Calculated properties

the reaction BH2N(C(CH3)(NCH3))(CH3)* → Me-amd* + BH2* on Ru(10-15), Me-amd: N,N'-dimethylacetamidinate by harmonic transition-state theory on r2SCAN+rVV10//rev-vdW-DF2 (remark: the same calculation in rev-vdW-DF2 missed its lab check on barriers) -> log10 k_f(200 °C) in s⁻¹ 5.4, log10 k_f(300 °C) in s⁻¹ 6.9, log10 k_f(400 °C) in s⁻¹ 7.9, log10(k_rev/s⁻¹) at 300 °C, per site at unit coverages 1.5, log10 of the reactive sticking probability at 300 °C 0.0
CH2NH2* → CH2* + NH2* on Cu(111) by harmonic transition-state theory on rev-vdW-DF2 (remark: this method missed its lab check on barriers) -> log10 k_f(200 °C) in s⁻¹ -0.7, log10 k_f(300 °C) in s⁻¹ 1.7, log10 k_f(400 °C) in s⁻¹ 3.4, log10(k_rev/s⁻¹) at 300 °C, per site at unit coverages 5.3
Ta(CH3O)* → Ta* + CH3O* on the Al-terminated (110) surface of Al3Ta by harmonic transition-state theory on rev-vdW-DF2 (remark: this method missed its lab check on barriers) -> log10 k_f(200 °C) in s⁻¹ 1.3, log10 k_f(300 °C) in s⁻¹ 3.1, log10 k_f(400 °C) in s⁻¹ 4.4, log10(k_rev/s⁻¹) at 300 °C, per site at unit coverages 8.9
dissociation of Al(CH3CH(CH3)O)(CH3)* into Al(CH3)* and CH3CH(CH3)O* on Al-terminated Al3Ti(110) by harmonic transition-state theory on optB88-vdW//rev-vdW-DF2 (remark: the same calculation in rev-vdW-DF2 missed its lab check on barriers; the saddle has no imaginary mode on a rigid slab) -> log10 k_f(200 °C) in s⁻¹ 6.7, log10 k_f(300 °C) in s⁻¹ 7.7, log10 k_f(400 °C) in s⁻¹ 8.4, log10(k_rev/s⁻¹) at 300 °C, per site at unit coverages 10.5
formation of cyclo[CCCH2CH2CCHCH2CH]* and H* from cyclo[CCCH2CH2CHCHCH2CH]* on the Rh(211) facet by harmonic transition-state theory on RPBE//rev-vdW-DF2 -> log10 k_f(200 °C) in s⁻¹ 4.9, log10 k_f(300 °C) in s⁻¹ 6.4, log10 k_f(400 °C) in s⁻¹ 7.5, log10(k_rev/s⁻¹) at 300 °C, per site at unit coverages 8.9
the reaction CHC* → C2* + H* on Al-terminated γ-TiAl(110) by harmonic transition-state theory on rev-vdW-DF2 (remark: this method missed its lab check on barriers) -> log10 k_f(200 °C) in s⁻¹ 1.0, log10 k_f(300 °C) in s⁻¹ 3.2, log10 k_f(400 °C) in s⁻¹ 4.7, log10(k_rev/s⁻¹) at 300 °C, per site at unit coverages 3.9
elementary step CCH2CH2CCCH2CHC* + O* → CCH2CH2CCCHCHC* + OH* on Ir(111) by harmonic transition-state theory on rev-vdW-DF2 (remark: this method missed its lab check on barriers; a much lower path may exist) -> log10 of the forward rate constant in s⁻¹ at 200 °C, per site at unit coverages -0.7, log10 of the forward rate constant in s⁻¹ at 300 °C, per site at unit coverages 1.8, log10 of the forward rate constant in s⁻¹ at 400 °C, per site at unit coverages 3.6, log10(k_rev/s⁻¹) at 300 °C, per site at unit coverages 3.8
the reaction Mo(OH)Cl2* → Mo(OH)Cl* + Cl* on Mo/N-terminated β-Mo2N(001) by harmonic transition-state theory on r2SCAN+rVV10//rev-vdW-DF2 (remark: the same calculation in rev-vdW-DF2 missed its lab check on barriers) -> log10 k_f(200 °C) in s⁻¹ 12.2, log10 k_f(300 °C) in s⁻¹ 12.3, log10 k_f(400 °C) in s⁻¹ 12.3, log10(k_rev/s⁻¹) at 300 °C, per site at unit coverages 10.7
the reaction SiH3Br* → SiH3* + Br* on Mo(110) by harmonic transition-state theory on optB88-vdW//rev-vdW-DF2 (remark: the same calculation in rev-vdW-DF2 missed its lab check on barriers; it probably has a faster way to split; no saddle, as the path falls straight to the products) -> log10 k_f(200 °C) in s⁻¹ 11.9, log10 k_f(300 °C) in s⁻¹ 12.0, log10 k_f(400 °C) in s⁻¹ 12.1, log10(k_rev/s⁻¹) at 300 °C, per site at unit coverages 1.3, log10 of the reactive sticking probability at 300 °C 0.0
N(CH3)2 transfer from adsorbed Hf(N(CH3)2)4 to the Hf/N-terminated HfN(100) surface to leave adsorbed Hf(N(CH3)2)3 by harmonic transition-state theory on RPBE//rev-vdW-DF2 (remark: the program warned about an electronic state) -> log10 k_f(200 °C) in s⁻¹ 7.1, log10 k_f(300 °C) in s⁻¹ 8.1, log10 k_f(400 °C) in s⁻¹ 8.9, log10(k_rev/s⁻¹) at 300 °C, per site at unit coverages -0.9, log10 of the reactive sticking probability at 300 °C -14.6
CH2NH* dissociation to CH2* + NH* over the Ru/Si-terminated CsCl-type RuSi(110) slab by harmonic transition-state theory on rev-vdW-DF2 (remark: this method missed its lab check on barriers) -> log10 k_f(200 °C) in s⁻¹ -1.0, log10 k_f(300 °C) in s⁻¹ 1.5, log10 k_f(400 °C) in s⁻¹ 3.4, log10(k_rev/s⁻¹) at 300 °C, per site at unit coverages 0.6, log10 of the reactive sticking probability at 300 °C -6.0
CH2NH(ads) → CH2N(ads) + H(ads) on CoSi(100) with mixed Co/Si termination by harmonic transition-state theory on RPBE//rev-vdW-DF2 -> log10 k_f(200 °C) in s⁻¹ 0.2, log10 k_f(300 °C) in s⁻¹ 2.5, log10 k_f(400 °C) in s⁻¹ 4.2, log10(k_rev/s⁻¹) at 300 °C, per site at unit coverages 6.6, log10 of the reactive sticking probability at 300 °C -5.3
the reaction CH3CCHC(CH3)O* → CH3CCHCCH3* + O* on Al/Rh-terminated RhAl(110) by harmonic transition-state theory on r2SCAN+rVV10//rev-vdW-DF2 (remark: the same calculation in rev-vdW-DF2 missed its lab check on barriers) -> log10 k_f(200 °C) in s⁻¹ 6.9, log10 k_f(300 °C) in s⁻¹ 7.9, log10 k_f(400 °C) in s⁻¹ 8.6, log10(k_rev/s⁻¹) at 300 °C, per site at unit coverages 4.1
the reaction Al(C2H5)Cl* → AlCl* + C2H5* on Al/Co-terminated CoAl(110) by harmonic transition-state theory on optB88-vdW//rev-vdW-DF2 (remark: the same calculation in rev-vdW-DF2 missed its lab check on barriers) -> log10 k_f(200 °C) in s⁻¹ 7.5, log10 k_f(300 °C) in s⁻¹ 8.2, log10 k_f(400 °C) in s⁻¹ 8.7, log10(k_rev/s⁻¹) at 300 °C, per site at unit coverages 8.0
scission of SiOH* into OH* and Si* on an Si-terminated Mo5Si3(110) surface by harmonic transition-state theory on rev-vdW-DF2 (remark: this method missed its lab check on barriers) -> log10 k_f(200 °C) in s⁻¹ 1.5, log10 k_f(300 °C) in s⁻¹ 3.5, log10 k_f(400 °C) in s⁻¹ 4.8, log10(k_rev/s⁻¹) at 300 °C, per site at unit coverages 7.4
dissociation step SiCl3CH3(a) → CH3(a) + SiCl3(a) on the Si-terminated (10-11) slab of hexagonal MoSi2 by harmonic transition-state theory on RPBE//rev-vdW-DF2 (remark: the reactant is unbound in this method, so this means little) -> log10 k_f(200 °C) in s⁻¹ -10.9, log10 k_f(300 °C) in s⁻¹ -6.7, log10 k_f(400 °C) in s⁻¹ -3.7
Si2H6(ads) → SiH3SiH2(ads) + H(ads) on C54-TiSi2(131) (Si/Ti termination, a < b < c) by harmonic transition-state theory on r2SCAN+rVV10//rev-vdW-DF2 (remark: the same calculation in rev-vdW-DF2 missed its lab check on barriers) -> log10 k_f(200 °C) in s⁻¹ 12.8, log10 k_f(300 °C) in s⁻¹ 12.8, log10 k_f(400 °C) in s⁻¹ 12.9, log10 of the reactive sticking probability at 300 °C 0.0
reaction Ta(N(CH3)2)* + H* → Ta* + HN(CH3)2* on N-terminated ε-TaN(10-11) by harmonic transition-state theory on rev-vdW-DF2 (remark: this method missed its lab check on barriers; the saddle is only one stage's, and another may be higher; DFT didn't follow the whole path) -> log10 of the forward rate constant in s⁻¹ at 200 °C, per site at unit coverages -13.8, log10 of the forward rate constant in s⁻¹ at 300 °C, per site at unit coverages -9.3, log10 of the forward rate constant in s⁻¹ at 400 °C, per site at unit coverages -6.1, log10(k_rev/s⁻¹) at 300 °C, per site at unit coverages 3.6
loss of one H atom from adsorbed SiHCH3 to the W(110) surface, leaving SiCH3* and H* by harmonic transition-state theory on optB88-vdW//rev-vdW-DF2 (remark: the same calculation in rev-vdW-DF2 missed its lab check on barriers) -> log10 k_f(200 °C) in s⁻¹ 12.9, log10 k_f(300 °C) in s⁻¹ 13.0, log10 k_f(400 °C) in s⁻¹ 13.0, log10(k_rev/s⁻¹) at 300 °C, per site at unit coverages 9.3
reaction Al(CH3CH(CH2)CH3)3Cl* + Ni(tmeda)Cl* → Ni(CH3CH(CH2)CH3)(tmeda)Cl* + Al(CH3CH(CH2)CH3)2Cl* on Al/Ni-terminated NiAl(110), tmeda: tetramethylethylenediamine by harmonic transition-state theory on r2SCAN+rVV10//rev-vdW-DF2 (remark: the same calculation in rev-vdW-DF2 missed its lab check on barriers; only an estimate, as no saddle converged; further bonds break past the saddle) -> log10 of the forward rate constant in s⁻¹ at 200 °C, per site at unit coverages -9.1, log10 of the forward rate constant in s⁻¹ at 300 °C, per site at unit coverages -5.1, log10 of the forward rate constant in s⁻¹ at 400 °C, per site at unit coverages -2.3, log10(k_rev/s⁻¹) at 300 °C, per site at unit coverages -3.8
CNH(ads) → CN(ads) + H(ads) on IrAl(110) with mixed Al/Ir termination by harmonic transition-state theory on optB88-vdW//rev-vdW-DF2 (remark: the same calculation in rev-vdW-DF2 missed its lab check on barriers) -> log10 k_f(200 °C) in s⁻¹ 3.1, log10 k_f(300 °C) in s⁻¹ 4.7, log10 k_f(400 °C) in s⁻¹ 5.8, log10(k_rev/s⁻¹) at 300 °C, per site at unit coverages 4.3
splitting of CH3CH(CH3)NCHCNC(CH2)CH3* into CH3CH(CH3)NCHC* and CH3C(CH2)N* on the NiSi2(111) surface with silicon as the outermost layer by harmonic transition-state theory on r2SCAN+rVV10//rev-vdW-DF2 (remark: the same calculation in rev-vdW-DF2 missed its lab check on barriers) -> log10 k_f(200 °C) in s⁻¹ 1.9, log10 k_f(300 °C) in s⁻¹ 3.8, log10 k_f(400 °C) in s⁻¹ 5.2, log10(k_rev/s⁻¹) at 300 °C, per site at unit coverages 3.5
elementary step CCHC* + * → CHC* + C* on Ni(111) by harmonic transition-state theory on RPBE//rev-vdW-DF2 -> log10 k_f(200 °C) in s⁻¹ -0.3, log10 k_f(300 °C) in s⁻¹ 2.1, log10 k_f(400 °C) in s⁻¹ 3.8, log10(k_rev/s⁻¹) at 300 °C, per site at unit coverages 4.4
the reaction Mo(N(CH3)2)2* + H* → Mo(N(CH3)2)* + HN(CH3)2* on Si-terminated Mo3Si(110) by harmonic transition-state theory on r2SCAN+rVV10//rev-vdW-DF2 (remark: the same calculation in rev-vdW-DF2 missed its lab check on barriers; the saddle is only one stage's, and another may be higher; DFT didn't follow the whole path) -> log10 of the forward rate constant in s⁻¹ at 200 °C, per site at unit coverages 2.8, log10 of the forward rate constant in s⁻¹ at 300 °C, per site at unit coverages 5.0, log10 of the forward rate constant in s⁻¹ at 400 °C, per site at unit coverages 6.5, log10(k_rev/s⁻¹) at 300 °C, per site at unit coverages 7.0
CH3CH2CH3(ads) → CH3CH2CH2(ads) + H(ads) on TiN(100) with mixed N/Ti termination by harmonic transition-state theory on r2SCAN+rVV10//rev-vdW-DF2 (remark: the same calculation in rev-vdW-DF2 missed its lab check on barriers) -> log10 k_f(200 °C) in s⁻¹ -2.6, log10 k_f(300 °C) in s⁻¹ -0.1, log10 k_f(400 °C) in s⁻¹ 1.7, log10(k_rev/s⁻¹) at 300 °C, per site at unit coverages 6.9, log10 of the reactive sticking probability at 300 °C -12.0
CH3NH* dissociation to CH2NH* + H* on Si-terminated RhSi(011), a MnP-type structure indexed with b < a < c by harmonic transition-state theory on optB88-vdW//rev-vdW-DF2 (remark: the same calculation in rev-vdW-DF2 missed its lab check on barriers) -> log10 k_f(200 °C) in s⁻¹ 3.4, log10 k_f(300 °C) in s⁻¹ 4.9, log10 k_f(400 °C) in s⁻¹ 5.9, log10(k_rev/s⁻¹) at 300 °C, per site at unit coverages 11.6
the reaction CH3C* → CH2C* + H* on Al-terminated θ-CuAl2(001) by harmonic transition-state theory on rev-vdW-DF2 (remark: this method missed its lab check on barriers; the surface itself rearranges) -> log10 k_f(200 °C) in s⁻¹ 0.5, log10 k_f(300 °C) in s⁻¹ 2.7, log10 k_f(400 °C) in s⁻¹ 4.2, log10(k_rev/s⁻¹) at 300 °C, per site at unit coverages 7.8